Computed values

Compound & Space group & System & Theory & Remark & Result \\
\hline
amorphous In-Ga oxide (In:Ga = 1:1) & - & Ga atom (bonded to 4 O at 1.80 to 1.91 Å) (the higher in coupling of 2 such), defect-free, quenched sample 1 & DFT-r2SCAN & such values missed their lab check; a learned potential made the glass & gallium-71 quadrupolar coupling C_Q -16.9 MHz; quadrupole asymmetry parameter η 0.50 \\
neutral aqueous hydrolysis of GeCl3–OGeH3 (a cluster mimicking GeO2) at the Ge–O bond & - & model with 3 extra explicit waters, reacting associatively in pure water & B3LYP-D4/C-PCM & this method missed its lab check; the vibrations don't confirm a saddle & Gibbs free energy rise ΔG (25 °C, between the two barrier-defining points of ωB97M-V) 43.4 kJ mol⁻¹ \\
SiF3 on Si-terminated TaSi2(10-12) & - & - & RPBE//rev-vdW-DF2 & the same calculation in rev-vdW-DF2 missed its lab check & ΔE_form with HF, SiH4 and H2 gases as the energy reference -3.61 eV \\
AlMe2Cl adsorbed on a free sheet of graphene & - & adsorbed without dissociation, 0.77/nm² & RPBE-D3//r²SCAN+rVV10 & not checked against measurements; counts from the monomer, though the vapour can be largely dimers & adsorption energy (negative if bound) -0.48 eV \\
slab model of the tetragonal Hf0.5Zr0.5O2 (001) surface (P42/nmc, free-standing, 4 cation layers) & - & alternating Hf/Zr planes, 2 F substituting for each of 2 O per 26 Å² per side, indexed to a 3.6 × 3.6 × 5.2 Å cell & HSE06 on r²SCAN+rVV10 geometries & not checked against measurements & total energy of the corresponding bulk phase relative to the bulk m-phase (P21/c) 124.3 meV per cation \\
amorphous Al2O3 with 7.2 OH/nm² & - & reaction O-H* + Mo(NtBu)2(NMe2)2 → O-Mo(NtBu)2(NMe2)* + HNMe2 (Mo(NtBu)2(NMe2)2 = bis(tert-butylimido)bis(dimethylamido)molybdenum) at a full inhibitor layer of (dimethylamino)trimethylsilane (bound by SiMe3(NMe2) + H* → SiC3H9* + C2H7N; 2.7 per nm²), less one molecule per cell,, supercell area 1.11 nm², p_gas = 10 Pa & transition-state theory on HSE06-D3(BJ)//r²SCAN+rVV10 & not checked against measurements; from a constrained structure, not a true saddle; one patch of a glass that a learned potential made; the slab has a lower form; the true top may be higher; with estimated vibrations & log10 of the reactive sticking coefficient at 250 °C -7.3 \\
titanium mononitride & Fm-3m & random vacancies on the N sublattice, N-site fraction 12%, overall site fraction 5.8/100 & r²SCAN on PBEsol geometries & - & Fermi-level DOS per atom 0.41 states/(eV atom) \\
the gas-phase ion-pair formation e⁻ + Al(SiH3)Cl2 → Al(SiH3)Cl⁺ + Cl⁻ + e⁻ & - & - & ωB97M-V//ωB97X-D3(BJ) & not checked against measurements & thermochemical reaction threshold ΔE(0 K) 8.13 eV \\
single Mo-for-Al substitution 4.1 Å under the mixed Al–Co termination of CoAl(110) & - & - & RPBE on rescaled rev-vdW-DF2 geometries & the same calculation in rev-vdW-DF2 missed its lab check on pure metals & Mo_Al defect formation energy with chemical potentials from solid Mo and solid Al 1.63 eV \\
gaseous VOF2⁺ & - & singlet, cation of: difluorooxovanadium & ωB97X-D3(BJ) & - & harm. freq. (mode 1/6, ascending) 172 cm-1; harm. freq. (mode 2/6, ascending) 277 cm-1; harm. freq. (mode 3/6, ascending) 341 cm-1; harm. freq. (mode 4/6, ascending) 844 cm-1; harm. freq. (mode 5/6, ascending) 926 cm-1; harm. freq. (mode 6/6, ascending) 1248 cm-1 \\
the reaction BH2F* → BHF* + H* on Ru(0001) & - & - & harmonic transition-state theory on r²SCAN+rVV10//rev-vdW-DF2 & the same calculation in rev-vdW-DF2 missed its lab check on barriers; a reactant or product has no intact minimum & log10 of the probability of reaction per surface impingement from the gas at 300 °C 0.0 \\
N(CH3)2 on Si-terminated Mo3Si(110) & - & - & r²SCAN+rVV10//rev-vdW-DF2 & the same calculation in rev-vdW-DF2 missed its lab check & ΔE_form with CH4, NH3 and H2 gases as the energy reference 1.20 eV \\
amorphous In-Ga-Zn oxide (In:Ga:Zn = 5:1:3) & - & O vacancy (charge +1; the missing O was bonded to 4 In; nearest metals In at 2.0 Å, In at 2.0 Å, In at 2.3 Å, In at 3.6 Å and In at 3.7 Å) & LAK on r²SCAN geometries & not checked against measurements; a learned potential made the glass; it may ionize in a larger cell; this form is never the stable one in HSE06 & In, Ga and H hyperfine-induced ESR width (SD of the full spectrum about its centre) 185.8 mT; rms width of the whole ESR spectrum from In, Ga and H hyperfine coupling with the dominant nucleus omitted 119.8 mT; fractional spin participation ratio in a supercell of approximately 170 atoms 0.087 \\
gas-phase dissociative electron attachment e⁻ + BMe2Cl → BMe2 + Cl⁻ & - & - & r²SCAN-D4//ωB97X-D3(BJ) & not checked against measurements & thermochemical reaction threshold ΔE(0 K) 1.65 eV \\
gaseous OsO3⁻ & - & doublet, anion of: osmium trioxide & ωB97X-D3(BJ) & - & Os Hirshfeld charge 0.29 e; min. signed Hirshfeld charge on one O atom -0.45 e; highest q_Hirshfeld among the O atoms -0.42 e; Os Hirshfeld spin population 0.55; minimum Hirshfeld spin population on any O atom 0.05; maximum Hirshfeld net spin (α − β) at any one oxygen centre 0.36 \\
zinc-blende SiGe & F-43m & complex formed by C substituting for Si and a missing Si atom, ordered alloy, total magnetic moment 1 μB for q = +1 and 0 μB for q = 0 & DFT-r2SCAN & the same atoms are lower as another defect; the spin is unsure; may be a broken-symmetry spin state; one charge would lose its carrier to a band; the carrier changes its orbital on the way; such barriers missed their lab check, and real ones can be far lower & Marcus barrier for conduction-band electron capture by the +1 charge state 2.07 eV; Marcus barrier for hole capture in charge state 0 0.05 eV \\
amorphous In2O3 & - & H atom (neighbours In at 1.74 Å (which has 4 O); nearest O at 2.66 and 2.75 Å) at an O vacancy holding two H (charge 0; as two H on metals; the missing O was bonded to 4 In; nearest metals In at 2.1 Å, In at 2.4 Å, In at 2.7 Å, In at 2.8 Å and In at 3.5 Å) & HSE06 on r²SCAN geometries & such values missed their lab check, which had only other elements; a learned potential made the glass; includes a lasting rearrangement of the glass & ²H quadrupole coupling constant C_Q 0.052 MHz; quadrupole asymmetry parameter η 0.24 \\
the gas-phase reaction Ba(NEt2)2 → BaH(NEt2) + EtN=CHMe & - & - & transition-state theory on CCSD(T)//PBE0-D3(BJ) & not checked against measurements; the saddle lies below the separated products & decadic logarithm of k∞ in s⁻¹ at a temperature of 200 °C 2.6; decadic logarithm of k∞ in s⁻¹ at a temperature of 300 °C 4.8; decadic logarithm of k∞ in s⁻¹ at a temperature of 400 °C 6.1 \\
initially clean MgO(100) with 5.7 adsorbed HCl molecules per nm² & - & 1.41 nm² surface cell & r²SCAN+rVV10 & a rebuilt layer, which a real surface needn't reach; from a provisional projection & ⟨ICOHP⟩ of intact Mg–O back bonds, before modification, surface Mg sites taking up 1 added Cl -1.37 eV; mean ICOHP per intact Mg–O back bond in the modified surface, surface Mg carrying 1 added Cl -1.27 eV \\
MoCl5(g) + 5/3 (CH3)3CNH2(g) = Mo(s) + 5/3 CH3C(CH2)CH3(g) + 5/6 N2(g) + 5 HCl(g) & - & - & r²SCAN+rVV10//rev-vdW-DF2 & this method missed its lab check, putting depositions too far uphill & reaction energy (electronic) 3.72 eV; reaction free energy at 200 °C with each gas at 1 bar -0.17 eV; reaction free energy at 300 °C with each gas at 1 bar -0.84 eV; reaction free energy at 400 °C with each gas at 1 bar -1.52 eV \\
RuSi deposition on (110)-oriented, Ru/Si-terminated CsCl-type RuSi by thermal ALD with RuCl4 dosed before SiH3N(CH3)2 & - & doses: 10 Pa for 2 s then 100 Pa for 10 s, with 5 s purges & a mean-field microkinetic model on RPBE//rev-vdW-DF2 (worse than guessing on published processes) & this model missed its lab check; growth from the precursor alone may be false; some by-products' volatility is assumed; saturation is unsure, as dense layers rebuild the surface; self-limited growth, off the film's composition, with solid C favoured & net growth per cycle of ruthenium at a deposition temperature of 100 °C 1.4 atoms/nm²; net growth per cycle of silicon at a deposition temperature of 100 °C 0.00 atoms/nm² \\
amorphous mixed oxide of indium, gallium and zinc in the atomic proportions 4:1:1 & - & O atom (of a hydroxyl; neighbours Ga at 1.90 Å (which has 4 O), Zn at 2.10 Å (5 O); H at 0.977 Å; 0.98 Å from the defect) at interstitial H (charge -1; as a hydroxyl; nearest metals Ga at 2.3 Å, In at 2.4 Å, In at 2.6 Å, Zn at 2.7 Å and In at 2.7 Å) & r²SCAN ΔSCF & a learned potential made the glass; metals trap two of the electrons, and in HSE06 such forms are almost never as stable as charge +1; without the cell's charged background, about 0.2 eV higher per unit of positive charge & O 1s core-level shift (CLS) from the mean O binding energy in the pristine film 1.39 eV \\
hydroxylated monoclinic HfO2(-111), with 2.3 terminal OH and 2.3 bridging OH per nm² & - & surface Hf atom (bonded to 6 O, and to O of the adsorbate; 1.8 Å below the adsorbate-free surface's top heavy atom) beside intact adsorbed tBuCOOH, coverage 0.76 per nm² & r²SCAN ΔSCF on r²SCAN+rVV10 geometries & its lab check passed, but had no case like this; its calibration, in a metal, may not carry over; at best metastable, as a reacted form is lower; less sure for a transition metal in a compound & Hf 4f7/2 core ionization energy (relative to the vacuum level of the surface with no adsorbate, calibrated using one experimental peak) 21.54 eV \\
low-density a-InGaZnO4 model with ρ = 5.53 g·cm⁻³ & - & O atom (bonded to 1 In and 2 Zn; 1.88 Å from the defect) at interstitial H (charge -1; as a hydroxyl; nearest metals Zn at 2.3 Å, In at 2.5 Å, In at 2.6 Å, In at 3.0 Å and Ga at 3.5 Å) & DFT-r2SCAN & such values missed their lab check; a learned potential made the glass; metals trap two of the electrons, and in HSE06 such forms are almost never as stable as charge +1; includes a lasting rearrangement of the glass & nuclear quadrupole coupling constant C_Q of ¹⁷O 3.51 MHz; quadrupole asymmetry parameter η 0.63 \\
gas-phase electron-impact dissociative ionization PtCl(CO) + e⁻ → CO⁺ + PtCl + 2e⁻ & - & - & B2GP-PLYP-D3(BJ)//ωB97X-D3(BJ) & not checked against measurements & thermochemical reaction threshold ΔE(0 K) 16.79 eV \\
isolated Li atom on substrate-free 1T-ZrS2 single layer with a cross-layer S vacancy pair on nearest-neighbour top and bottom sites & - & at the first-order saddle point of the penetration path & r²SCAN+rVV10 & - & atom–sheet distance, measured from the sheet's mid-plane 0.24 Å; q_Bader(Li) 0.88 e; minimum Li–S distance 2.31 Å; minimum Li–Zr distance 2.86 Å; deformation energy of the sheet 1.85 eV \\
SiO2(101) surface in the α-cristobalite phase with a silanol number of 4.9 OH/nm² (single silanols) & - & etch step (*O)2TiF2 + HF(g) → (*O)TiF3 + *OH (HF breaking the Ti-O back bond; once the site has reacted with 1 HF; Ti in place of the reacting Si atom; the site also has a dative bond to *OH), 1.63 nm² surface cell & transition-state theory on rev-vdW-DF2//r²SCAN+rVV10 & r2SCAN+rVV10 missed its lab check on barriers & log base 10 of the number of barrier crossings per second per open site from the gas at 250 °C and 1 Torr 3.4; log base 10 of the number of barrier crossings per second per open site from the gas at 600 °C and 1 Torr 3.0; log10 of the forward rate constant (s⁻¹) at 25 °C, starting from the adsorbed reactant 4.1; log10 of the forward rate constant (s⁻¹) at 250 °C, starting from the adsorbed reactant 7.7; log10 of the forward rate constant (s⁻¹) at 600 °C, starting from the adsorbed reactant 9.7 \\
zinc-blende ZnSe & F-43m & Ta on Zn's site & G0W0@r²SCAN + r²SCAN relaxation energies & spin-orbit coupling matters here, and is left out; less sure for a partly filled d or f shell; an unsure finite-size correction; the host's gap may be too narrow; not converged with the cell's size; not checked against measurements & (+3/+2) defect level above the top of the valence band 0.75 eV \\
Cu adatom on Al-terminated θ-CuAl2(110) & - & most stable rearrangement of the surface atoms found with 1×1 periodicity & r²SCAN + transition-state theory with r²SCAN vibrations & this method missed its lab check on pure metals' adatoms & log10 of the surface-defect hopping diffusivity in cm²/s at 300 °C, parallel to [1-11] -8.0; log₁₀ δD (surface mass transport, cm³/s, 100 °C, along [1-11], stoichiometric) -26.1; log₁₀ δD (surface mass transport, cm³/s, 300 °C, along [1-11], stoichiometric) -20.7; log₁₀ δD (surface mass transport, cm³/s, 400 °C, along [1-11], stoichiometric) -19.2 \\
polar Pca2₁ phase of ZrO2 with 3.12 cat.% Ca and 6.25 cat.% Ta & - & stress-free, single Zr29Ta2CaO64 special quasirandom structure, collective polarization reversal through the nonpolar tetragonal intermediate & DFT-r2SCAN & the same calculation in r2SCAN+rVV10 missed its lab check; real films switch at far lower fields & Ec,int from the path's maximum slope, forward direction 10.6 MV/cm; intrinsic Ec from the steepest slope of the path (backward) 9.9 MV/cm \\
Mn_3/AlN(10-10) (clean surface) & - & lowest-energy structure found, unreacted with the surface & DFT-PBEsol & the same calculation in r2SCAN+rVV10 missed its lab check; the flat form isn't level & Eb/n relative to isolated adatoms (positive = attractive) 0.48 eV; binding energy of one atom to the rest of the adsorbed cluster, relative to an isolated adatom (positive if bound) 0.55 eV; Eb = (E_slab + n E_atom − E_cluster/slab)/n 2.83 eV \\
elementary step SiCl2* + * → SiCl* + Cl* on NbSi2(10-12) with Si termination & - & - & r²SCAN+rVV10//rev-vdW-DF2 & not checked against measurements & energy of reaction with all species adsorbed separately -0.96 eV \\